Relaxed structures from a DFT study of Zn on Hf's site near the interface of amorphous HfO2 on amorphous InGaZn4O7

They can include metastable forms and reference structures, such as a clean host or a free molecule. Learned potentials proposed many of the starting structures, and made any amorphous part.

A periodic cell (Ga11Hf39In11O157Zn45, charge -1, net moment 1 μB), relaxed in r2SCAN:
263
Lattice="11 0 0 0 11 0 0 0 26.5684" pbc="T T T"
O 4.362 8.262 0.077
O 10.808 7.074 0.532
In 1.475 2.516 0.838
Zn 2.474 8.452 0.783
O 9.674 9.486 0.873
O 6.666 8.917 0.989
Zn 0.039 10.852 1.012
O 6.095 5.563 1.144
Zn 7.351 7.096 1.136
O 2.51 6.554 1.152
O 1.784 10.078 1.406
Zn 5.819 1.753 1.496
O 1.111 4.42 1.475
Zn 4.46 6.594 1.451
O 5.095 10.922 1.483
In 7.929 10.475 1.574
O 10.817 1.591 1.998
Zn 3.271 0.045 2.173
O 7.764 1.443 2.201
Zn 10.162 7.94 2.198
O 2.608 1.886 2.49
O 5.318 3.251 2.578
O 8.764 4.127 2.631
Zn 5.471 9.216 2.65
Ga 9.242 2.378 2.74
Zn 6.768 4.462 2.683
Zn 1.679 5.696 2.797
O 8.405 7.25 2.777
O 4.692 7.569 3.074
O 0.099 6.57 3.578
O 7.101 10.006 3.604
Zn 0.976 1.757 3.676
In 3.7 3.217 3.836
O 3.208 5.311 3.928
O 10.276 9.179 3.916
O 4.053 10.481 3.961
In 9.049 5.681 4.079
Zn 5.828 0.258 4.426
Zn 8.242 8.676 4.423
O 9.944 1.896 4.466
O 7.043 4.924 4.6
Ga 3.775 6.978 4.563
O 2.283 8.25 4.565
Zn 10.201 10.948 4.739
Ga 0.46 7.95 4.752
O 1.295 0.2 5.046
O 5.105 2.031 5.031
O 1.921 2.922 5.02
Ga 2.763 9.967 5.134
Zn 6.389 3.384 5.478
O 8.284 7.197 5.652
O 10.071 4.943 5.79
Zn 1.072 4.56 5.89
O 4.964 7.285 5.94
Zn 9.565 3.049 6.108
Zn 6.551 6.154 6.122
O 8.993 10.474 6.166
Ga 1.389 1.555 6.442
O 6.057 10.828 6.402
O 0.095 7.961 6.547
O 2.191 5.963 6.552
O 7.772 2.441 6.734
Zn 4.737 1.308 6.792
Zn 5.328 8.992 6.794
Ga 7.719 0.524 6.946
O 5.366 4.472 6.901
O 3.35 9.615 6.859
O 0.315 2.939 7.057
In 9.504 6.593 7.286
O 2.932 1.251 7.422
Zn 10.319 9.621 7.367
Zn 3.738 5.304 7.474
O 0.469 0.233 7.655
Zn 1.883 7.501 7.702
O 7.65 5.554 7.964
In 6.623 3.664 8.43
O 6.38 8.375 8.37
Ga 2.578 10.516 8.387
O 5.302 2.024 8.533
Zn 0.662 3.931 8.729
O 10.703 5.626 8.734
O 9.461 8.433 8.732
O 7.744 0.3 8.756
O 3.569 6.888 8.907
O 1.547 9.012 8.885
O 2.615 4.137 8.963
Zn 3.353 2.356 9.198
Ga 0.27 0.984 9.339
Zn 4.627 8.411 9.461
Zn 5.762 0.526 9.629
In 6.729 6.493 9.591
O 4.18 10.29 9.556
O 2.049 0.795 9.85
O 10.657 2.615 9.81
In 7.764 9.368 9.769
O 5.396 4.895 10.057
In 10.991 8.977 10.307
O 10.151 10.917 10.325
Zn 8.316 1.378 10.404
O 7.41 3.135 10.421
In 3.338 5.493 10.47
Ga 10.279 5.954 10.465
O 8.43 6.152 10.878
O 6.059 8.017 10.867
O 4.099 2.111 11.05
O 0.533 7.133 11.104
O 6.942 10.996 11.093
Zn 5.609 3.344 11.365
O 8.97 8.895 11.489
In 3.327 10.996 11.488
Zn 8.434 4.296 11.635
Zn 10.794 2.636 11.749
O 10.427 4.572 11.713
O 1.593 9.8 11.936
O 2.295 4.603 12.101
O 3.725 6.88 12.14
Zn 2.083 7.956 12.165
Zn 9.446 10.657 12.207
O 9.107 1.613 12.294
Zn 2.76 2.676 12.393
Zn 8.302 7.418 12.532
Ga 5.178 7.963 12.561
O 4.705 9.752 12.576
Zn 6.383 10.789 12.924
O 1.025 1.846 12.98
Zn 0.588 5.459 13.049
O 5.157 4.018 13.171
O 6.553 7.046 13.424
O 3.718 0.955 13.454
O 8.192 4.121 13.565
Zn 3.503 5.145 13.614
Zn 1.057 10.885 13.68
O 6.551 1.625 13.775
O 1.39 7.135 13.778
Ga 8.282 2.285 13.852
O 9.537 6.687 13.88
O 10.211 9.998 13.864
Zn 6.491 5.105 13.969
Zn 10.746 8.143 14.303
O 7.154 9.603 14.281
O 2.965 3.223 14.408
O 10.944 4.295 14.635
Zn 4.076 10.279 14.579
Hf 4.813 2.249 14.669
O 4.516 8.235 14.736
O 2.181 9.75 14.887
Hf 1.145 2.714 14.983
O 9.316 1.545 15.185
Hf 9.282 5.272 15.33
O 3.114 5.775 15.439
Hf 2.577 7.732 15.412
Hf 8.741 10.348 15.352
Hf 6.504 7.86 15.526
O 0.981 0.884 15.615
O 7.261 5.907 15.614
O 4.764 0.702 16.017
O 5.118 3.775 16.046
O 0.637 7.965 16.143
O 8.467 8.363 16.098
O 8.204 3.774 16.239
O 7.526 0.479 16.528
O 10.238 10.021 16.616
O 1.841 3.329 16.822
Hf 1.301 10.286 16.861
O 5.368 6.571 17.016
O 5.88 9.107 17.02
Hf 3.397 4.647 17.118
O 9.815 6.035 17.119
Hf 8.726 2.073 17.227
O 2.885 8.775 17.192
Hf 6.6 4.723 17.372
Hf 10.085 8.045 17.442
Hf 5.84 0.076 17.656
O 1.948 0.69 18.095
O 10.255 3.522 18.071
Hf 4.449 7.918 18.192
O 10.157 1.038 18.292
O 7.245 2.884 18.338
O 2.965 6.219 18.319
Hf 0.914 2.307 18.509
O 4.888 4.278 18.514
O 0.318 9.382 18.638
O 7.686 5.839 18.748
O 8.734 8.666 18.892
O 7.494 0.312 18.987
O 4.714 9.885 18.96
O 5.08 1.508 19.209
O 2.316 3.796 19.248
Hf 9.577 5.115 19.188
O 0.285 6.828 19.332
Hf 9.347 10.602 19.552
O 5.599 7.386 19.825
Hf 4.186 3.248 20.11
Hf 1.84 5.654 20.118
Hf 7.64 7.651 20.245
Hf 7.2 2.001 20.323
O 8.648 3.642 20.382
Hf 1.054 8.742 20.367
O 0.631 1.993 20.511
Hf 4.337 10.983 20.541
O 2.755 7.565 20.58
O 2.385 10.286 20.591
O 10.95 4.667 20.739
O 8.975 1.119 20.835
O 8.974 6.401 20.939
O 10.863 10.328 21.035
O 5.901 3.453 21.127
O 3.314 1.67 21.179
O 3.578 5.017 21.236
O 8.318 9.496 21.256
O 6.149 0.51 21.399
Hf 10.015 2.733 21.559
Hf 4.636 7.392 21.668
Hf 1.566 0.704 21.833
O 4.695 9.432 21.864
O 6.685 7.915 22.108
O 10.977 7.958 22.056
O 1.391 5.921 22.357
Hf 10.204 5.893 22.487
O 7.817 2.499 22.665
Hf 6.585 10.015 22.671
O 5.631 5.885 22.845
Hf 9.879 9.826 22.818
O 10.836 1.164 22.925
O 1.737 3.283 22.982
Hf 6.542 4.011 23.034
O 1.549 9.707 23.048
O 10.273 3.93 23.19
Hf 2.964 4.694 23.221
O 3.494 7.336 23.316
O 8.222 5.423 23.426
Hf 1.52 7.688 23.534
O 8.269 10.842 23.514
O 4.609 3.42 23.648
O 8.878 8.166 23.689
O 2.354 0.977 23.764
Hf 7.133 7.079 24.05
O 5.701 0.566 24.157
Hf 0.534 2.472 24.479
O 10.914 6.673 24.488
O 6.128 8.881 24.458
Hf 7.725 1.403 24.674
O 10.639 9.741 24.746
Hf 4.07 1.78 24.821
Zn 9.113 4.053 24.893
O 7.166 3.479 24.998
O 2.498 5.704 24.958
Hf 1.746 10.443 25.003
O 9.512 2.042 25.085
O 5.641 5.913 25.108
Zn 4.01 7.069 25.203
O 1.883 8.432 25.402
O 2.411 2.867 25.575
Hf 9.818 8.106 25.63
O 10.961 4.083 25.704
O 3.637 10.863 25.705
O 8.107 7.088 25.894
O 0.767 0.918 26.021
Hf 5.494 9.979 26.091
O 7.238 0.2 26.247
Zn 5.85 4.252 26.28
O 5.095 2.47 26.38
Hf 1.03 5.647 26.399

A periodic cell (Ga11Hf39In11O157Zn45, charge -1, net moment 1 μB), relaxed in r2SCAN:
263
Lattice="11 0 0 0 11 0 0 0 26.5684" pbc="T T T"
O 4.38 8.215 0.063
O 10.828 7.092 0.535
In 1.424 2.528 0.848
Zn 2.494 8.42 0.766
O 9.665 9.492 0.877
O 6.644 8.909 1.042
Zn 0.015 10.861 0.987
Zn 7.349 7.086 1.13
O 6.109 5.564 1.229
O 2.514 6.544 1.175
O 1.824 10.127 1.2
Zn 5.83 1.766 1.47
O 1.08 4.431 1.481
Zn 4.462 6.557 1.501
O 5.094 10.94 1.477
In 7.92 10.469 1.584
O 10.795 1.576 2.005
Zn 3.261 0.061 2.135
O 7.757 1.44 2.185
Zn 10.147 7.934 2.195
O 2.576 1.882 2.488
O 5.299 3.219 2.586
O 8.754 4.12 2.652
Zn 6.748 4.446 2.719
Zn 5.454 9.217 2.691
Ga 9.226 2.373 2.752
Zn 1.662 5.691 2.81
O 8.398 7.256 2.786
O 4.638 7.588 3.097
O 0.085 6.569 3.586
O 7.087 10.018 3.62
Zn 0.956 1.755 3.685
In 3.681 3.204 3.837
O 3.204 5.302 3.922
O 10.27 9.184 3.913
O 4.024 10.493 3.936
In 9.033 5.683 4.087
Zn 5.804 0.27 4.426
Zn 8.231 8.68 4.43
O 9.929 1.892 4.476
O 7.037 4.912 4.626
Ga 3.742 6.97 4.59
O 2.26 8.258 4.57
Ga 0.439 7.951 4.758
Zn 10.187 10.945 4.75
O 1.281 0.201 5.05
O 5.082 2.03 5.046
O 1.904 2.922 5.023
Ga 2.751 9.973 5.13
Zn 6.37 3.376 5.498
O 8.268 7.198 5.658
O 10.059 4.946 5.797
Zn 1.059 4.564 5.896
O 4.948 7.28 5.953
Zn 9.55 3.054 6.115
Zn 6.537 6.151 6.135
O 8.976 10.461 6.169
Ga 1.372 1.557 6.448
O 6.043 10.825 6.402
O 2.195 5.974 6.53
O 0.079 7.957 6.553
O 7.761 2.434 6.741
Zn 4.722 1.298 6.804
Zn 5.319 8.989 6.8
Ga 7.706 0.517 6.949
O 5.351 4.47 6.914
O 3.345 9.627 6.854
O 0.303 2.946 7.06
In 9.487 6.593 7.293
O 2.915 1.253 7.428
Zn 10.307 9.619 7.376
Zn 3.724 5.306 7.484
O 0.445 0.24 7.653
Zn 1.867 7.499 7.701
O 7.638 5.552 7.972
In 6.61 3.662 8.439
O 6.368 8.372 8.377
Ga 2.569 10.516 8.389
O 5.289 2.02 8.539
Zn 0.645 3.929 8.737
O 10.696 5.628 8.737
O 9.449 8.429 8.738
O 7.731 0.295 8.759
O 3.548 6.889 8.911
O 1.529 9.017 8.876
O 2.6 4.14 8.962
Zn 3.338 2.357 9.201
Ga 0.256 0.981 9.342
Zn 4.615 8.406 9.469
Zn 5.75 0.523 9.635
In 6.718 6.49 9.601
O 4.167 10.287 9.558
O 10.642 2.611 9.813
In 7.752 9.365 9.775
O 2.035 0.792 9.852
O 5.382 4.893 10.061
In 10.982 8.975 10.312
O 10.137 10.913 10.327
Zn 8.305 1.375 10.408
O 7.399 3.133 10.427
In 3.324 5.492 10.474
Ga 10.27 5.954 10.469
O 8.421 6.15 10.884
O 6.045 8.013 10.874
O 4.087 2.111 11.049
O 0.526 7.131 11.105
O 6.931 10.993 11.096
Zn 5.598 3.342 11.37
O 8.96 8.891 11.493
In 3.315 10.995 11.49
Zn 8.425 4.293 11.641
O 10.418 4.569 11.713
Zn 10.783 2.633 11.753
O 1.581 9.795 11.933
O 2.285 4.599 12.103
O 3.713 6.877 12.143
Zn 2.072 7.953 12.173
Zn 9.434 10.653 12.21
O 9.097 1.609 12.297
Zn 2.751 2.672 12.395
Zn 8.291 7.416 12.54
Ga 5.165 7.959 12.572
O 4.694 9.75 12.577
Zn 6.371 10.788 12.927
O 1.018 1.841 12.978
Zn 0.579 5.453 13.052
O 5.149 4.017 13.173
O 6.542 7.038 13.427
O 3.711 0.955 13.451
O 8.185 4.116 13.57
Zn 3.494 5.143 13.616
Zn 1.047 10.881 13.68
O 6.544 1.624 13.774
O 1.378 7.13 13.784
Ga 8.276 2.281 13.859
O 9.528 6.684 13.885
O 10.202 9.995 13.866
Zn 6.484 5.097 13.979
Zn 10.735 8.14 14.306
O 7.15 9.596 14.272
O 2.957 3.22 14.409
O 10.94 4.291 14.634
Zn 4.065 10.277 14.58
Hf 4.807 2.249 14.669
O 4.505 8.226 14.731
O 2.174 9.742 14.882
Hf 1.137 2.708 14.983
O 9.318 1.545 15.187
Hf 9.28 5.266 15.336
Hf 8.73 10.347 15.35
O 3.109 5.771 15.44
Hf 2.565 7.726 15.416
Hf 6.497 7.854 15.523
O 0.976 0.874 15.606
O 7.263 5.903 15.617
O 4.75 0.702 16.013
O 5.119 3.774 16.046
O 0.626 7.976 16.148
O 8.455 8.365 16.103
O 8.204 3.77 16.247
O 7.507 0.491 16.504
O 10.22 10.027 16.622
O 1.835 3.318 16.817
Hf 1.289 10.285 16.858
O 5.376 6.576 17.013
O 5.864 9.117 17.001
Hf 3.394 4.635 17.116
O 9.814 6.039 17.119
Hf 8.719 2.062 17.233
O 2.872 8.777 17.191
Hf 6.605 4.729 17.383
Hf 10.07 8.049 17.445
Hf 5.832 0.085 17.648
O 1.94 0.687 18.091
O 10.258 3.526 18.074
Hf 4.449 7.93 18.177
O 10.161 1.045 18.298
O 7.24 2.888 18.339
O 2.962 6.215 18.303
Hf 0.912 2.304 18.515
O 4.89 4.281 18.514
O 0.296 9.395 18.647
O 7.698 5.838 18.766
O 8.73 8.66 18.906
O 4.703 9.892 18.943
O 7.522 0.326 18.957
O 5.071 1.5 19.188
O 2.319 3.789 19.231
Hf 9.591 5.115 19.195
O 0.285 6.836 19.333
Hf 9.361 10.599 19.561
O 5.637 7.437 19.788
Hf 4.184 3.23 20.101
Hf 1.85 5.649 20.104
Hf 7.211 2.003 20.309
Hf 7.66 7.643 20.271
O 8.653 3.645 20.375
Hf 1.068 8.735 20.356
O 0.64 1.989 20.524
Hf 4.34 10.968 20.539
O 2.77 7.56 20.56
O 2.388 10.278 20.585
O 10.97 4.665 20.735
O 8.982 1.119 20.844
O 8.995 6.398 20.981
O 5.884 3.385 21.135
O 10.887 10.329 21.059
O 3.319 1.653 21.191
O 3.575 5.007 21.201
O 8.355 9.504 21.259
O 6.174 0.493 21.354
Hf 10.014 2.739 21.561
Hf 4.689 7.361 21.616
Hf 1.574 0.688 21.844
O 4.698 9.437 21.872
O 0.035 7.978 22.07
O 6.703 7.991 22.13
O 1.409 5.934 22.355
O 5.824 5.853 22.446
Hf 10.249 5.928 22.514
O 7.845 2.545 22.676
Hf 6.588 10.031 22.658
Hf 9.884 9.804 22.822
O 10.855 1.196 22.941
O 1.803 3.328 23.024
Hf 6.518 4.064 23.005
O 1.638 9.719 23.087
O 10.331 3.938 23.184
Hf 3.016 4.765 23.207
O 3.567 7.201 23.293
O 8.298 5.408 23.536
Hf 1.604 7.705 23.536
O 8.286 10.844 23.526
O 4.627 3.473 23.654
O 8.933 8.128 23.668
O 2.347 1.01 23.793
Hf 7.111 7.064 24.047
O 5.729 0.67 24.077
Hf 0.596 2.499 24.458
O 10.98 6.687 24.496
O 6.157 8.913 24.468
Hf 7.669 1.379 24.659
O 10.661 9.756 24.747
Hf 4.083 1.814 24.803
Zn 9.121 4.043 24.829
O 7.215 3.46 25.034
O 2.537 5.69 24.993
O 5.746 5.867 25.02
O 9.495 2.112 25.085
Hf 1.773 10.455 25.055
Zn 4.133 6.945 25.215
O 1.921 8.435 25.395
O 2.459 2.848 25.636
Hf 9.842 8.109 25.617
O 10.984 4.085 25.695
O 3.7 10.891 25.672
O 8.115 7.156 25.897
O 0.723 0.955 25.999
Hf 5.492 9.918 26.13
O 7.23 0.173 26.233
O 5.206 2.538 26.335
Zn 5.907 4.365 26.255
Hf 1.044 5.659 26.398

A periodic cell (Ga11Hf39In11O157Zn45), relaxed in r2SCAN:
263
Lattice="11 0 0 0 11 0 0 0 26.5684" pbc="T T T"
O 4.748 8.595 0.174
O 10.967 7.221 0.597
O 2.899 6.506 0.69
O 6.12 8.636 0.788
In 1.371 2.594 0.861
O 9.53 9.545 0.96
Zn 0.009 10.838 0.95
Zn 7.266 6.959 1.114
Zn 2.726 8.346 1.21
O 1.861 10.031 1.16
O 6.073 5.471 1.353
Zn 5.811 1.89 1.457
O 1.229 4.538 1.498
O 5.292 10.996 1.455
In 7.806 10.583 1.612
Zn 3.335 0.124 1.909
Zn 4.32 6.016 1.931
O 10.775 1.583 2.029
Zn 10.089 7.958 2.2
O 7.711 1.519 2.321
O 2.58 1.851 2.446
O 5.354 3.204 2.743
O 8.842 4.16 2.694
Zn 6.858 4.357 2.741
O 8.321 7.294 2.749
Zn 5.304 9.249 2.69
Ga 9.24 2.395 2.791
O 4.102 7.816 2.819
Zn 1.402 5.224 3.235
O 6.985 9.953 3.506
Zn 0.932 1.832 3.687
O 3.381 5.438 3.653
O 0.034 6.542 3.674
In 3.626 3.226 3.775
O 3.986 10.554 3.848
O 10.227 9.193 3.922
In 8.963 5.75 4.13
Zn 5.739 0.347 4.356
O 1.618 3.528 4.429
O 9.893 1.883 4.522
Ga 3.598 7.103 4.535
Zn 8.177 8.75 4.492
O 2.154 8.382 4.645
O 7.033 4.88 4.66
Zn 10.117 10.961 4.717
Ga 0.364 7.972 4.795
O 1.276 0.336 5.073
O 4.894 2.052 5.096
Ga 2.753 10.084 5.104
Zn 6.25 3.365 5.479
O 8.201 7.225 5.665
O 5.003 7.419 5.671
Zn 0.949 4.677 5.927
O 9.96 4.973 5.862
Zn 9.484 3.082 6.104
Zn 6.453 6.154 6.105
O 8.851 10.381 6.076
O 6.022 10.851 6.303
O 2.245 6.046 6.372
Ga 1.139 1.373 6.639
O 0.002 7.927 6.584
O 7.706 2.425 6.725
Zn 5.348 9.001 6.746
Zn 4.616 1.206 6.81
O 3.41 9.726 6.814
Ga 7.664 0.512 6.931
O 0.374 2.998 6.931
O 5.3 4.526 6.895
In 9.399 6.574 7.331
Zn 10.149 9.571 7.376
O 2.783 1.223 7.453
Zn 3.641 5.27 7.493
O 0.059 0.3 7.69
Zn 1.807 7.5 7.666
O 7.591 5.522 7.977
O 6.318 8.337 8.338
In 6.548 3.64 8.414
Ga 2.655 10.463 8.444
O 5.218 1.991 8.499
O 7.686 0.255 8.739
Zn 0.614 3.887 8.722
O 10.692 5.601 8.718
O 9.376 8.388 8.758
O 1.449 9.076 8.774
O 2.573 4.135 8.915
O 3.454 6.885 8.871
Zn 3.289 2.346 9.214
Ga 0.221 0.918 9.435
Zn 4.612 8.341 9.45
In 6.721 6.442 9.628
O 4.181 10.239 9.584
Zn 5.729 0.545 9.654
O 2.014 0.729 9.846
O 10.664 2.589 9.817
In 7.69 9.333 9.809
O 5.337 4.869 10.031
In 10.957 8.944 10.315
Zn 8.271 1.34 10.431
O 7.368 3.104 10.398
O 10.088 10.868 10.379
In 3.285 5.488 10.466
Ga 10.283 5.914 10.466
O 8.432 6.104 10.88
O 6.042 7.987 10.857
O 4.076 2.068 11.027
O 0.559 7.103 11.045
O 6.903 10.976 11.1
Zn 5.58 3.328 11.364
O 8.94 8.852 11.503
In 3.32 10.954 11.529
Zn 8.421 4.247 11.638
O 10.426 4.541 11.713
Zn 10.777 2.612 11.78
O 1.576 9.757 11.907
O 2.29 4.562 12.087
O 3.721 6.865 12.106
Zn 2.07 7.926 12.185
O 9.091 1.581 12.301
Zn 9.414 10.608 12.259
Zn 2.76 2.636 12.407
Zn 8.312 7.374 12.562
Ga 5.171 7.927 12.6
O 4.718 9.718 12.578
O 1.029 1.791 12.967
Zn 6.385 10.759 12.958
Zn 0.571 5.419 13.078
O 5.154 3.985 13.16
O 6.562 6.998 13.421
O 3.734 0.917 13.451
O 8.189 4.079 13.56
Zn 3.498 5.096 13.604
Zn 1.051 10.834 13.698
O 6.561 1.594 13.79
O 1.402 7.084 13.784
Ga 8.294 2.249 13.889
O 9.573 6.636 13.871
O 10.22 9.943 13.883
Zn 6.489 5.058 13.988
Zn 10.763 8.093 14.349
O 7.189 9.566 14.284
O 2.966 3.175 14.402
O 10.946 4.236 14.625
Zn 4.086 10.242 14.606
Hf 4.826 2.212 14.682
O 4.541 8.188 14.714
O 2.198 9.683 14.862
Hf 1.147 2.658 14.988
O 9.361 1.507 15.196
Hf 9.295 5.227 15.335
O 3.145 5.724 15.417
Hf 2.603 7.679 15.43
Hf 8.768 10.287 15.392
Hf 6.525 7.824 15.549
O 1.021 0.818 15.6
O 7.282 5.868 15.614
O 4.778 0.667 16.024
O 5.149 3.745 16.032
O 8.493 8.314 16.118
O 8.224 3.725 16.231
O 0.677 7.909 16.166
O 7.548 0.451 16.524
O 10.283 9.959 16.641
O 1.855 3.273 16.805
Hf 1.342 10.249 16.876
O 5.405 6.566 17.021
O 5.89 9.092 17.021
Hf 3.417 4.589 17.101
O 9.839 5.99 17.104
Hf 8.758 2.032 17.244
O 2.929 8.773 17.174
Hf 6.636 4.709 17.384
Hf 10.145 7.988 17.491
Hf 5.868 0.056 17.672
O 1.986 0.658 18.102
O 10.287 3.481 18.073
O 2.97 6.194 18.238
Hf 4.466 7.907 18.211
O 10.212 1.001 18.289
O 7.289 2.883 18.349
Hf 0.951 2.272 18.524
O 4.922 4.26 18.495
O 0.382 9.357 18.682
O 7.738 5.829 18.756
O 8.783 8.66 18.903
O 7.561 0.312 18.981
O 4.74 9.878 18.982
O 5.131 1.485 19.216
O 2.361 3.777 19.203
Hf 9.634 5.086 19.181
O 0.272 6.786 19.267
Hf 9.415 10.59 19.59
O 5.693 7.395 19.783
Hf 1.881 5.658 20.044
Hf 4.227 3.228 20.101
Hf 7.713 7.609 20.237
Hf 7.26 2.001 20.317
O 8.685 3.651 20.399
O 2.842 7.58 20.439
Hf 1.136 8.771 20.411
O 0.698 1.986 20.535
Hf 4.416 10.969 20.587
O 0.01 4.638 20.719
O 2.458 10.283 20.69
O 9.041 1.14 20.831
O 9.054 6.378 20.949
O 5.931 3.398 21.137
O 3.612 5.024 21.138
O 10.938 10.355 21.084
O 3.388 1.665 21.217
O 8.432 9.491 21.268
O 6.241 0.51 21.42
Hf 10.074 2.757 21.566
Hf 4.744 7.371 21.625
Hf 1.635 0.734 21.898
O 4.823 9.423 21.877
O 6.794 7.918 22.111
O 0.043 7.994 22.108
O 1.421 5.979 22.273
Hf 10.281 5.93 22.484
O 5.776 5.866 22.606
Hf 6.794 9.963 22.578
O 7.916 2.542 22.681
Hf 10.047 9.845 22.924
O 10.898 1.212 22.966
O 1.85 3.322 23.014
Hf 6.586 4.087 22.996
Hf 3.044 4.813 23.134
O 1.523 9.753 23.148
O 10.359 3.975 23.202
O 3.556 7.195 23.202
O 8.308 5.517 23.513
O 8.383 10.898 23.51
Hf 1.649 7.684 23.59
O 4.665 3.563 23.674
O 8.924 8.272 23.79
O 2.402 1.002 23.853
Hf 7.076 7.092 24.12
O 5.737 0.767 24.288
O 6.237 9.031 24.413
Hf 0.591 2.555 24.487
Hf 7.832 1.522 24.581
O 10.995 6.763 24.562
O 2.389 5.755 24.807
Hf 4.03 2.007 24.869
Zn 9.157 4.169 24.91
O 10.785 9.743 24.927
O 7.194 3.556 24.981
O 9.577 2.142 25.114
Hf 1.865 10.457 25.136
O 5.653 6.145 25.234
O 2.403 8.484 25.344
Zn 3.951 7.007 25.485
O 2.394 2.991 25.646
Hf 9.83 8.129 25.676
O 3.703 0.122 25.846
O 10.988 4.153 25.771
Hf 5.596 10.338 25.848
O 8.134 7.117 25.976
O 0.803 0.977 26.08
Zn 5.862 4.452 26.195
O 7.378 0.259 26.252
O 5.064 2.683 26.441
Hf 1.104 5.726 26.399
